Computed values

[r2SCAN] tetragonal SrY8Co4 in I4/m: net spin moment = 0.0 Bohr magnetons per atom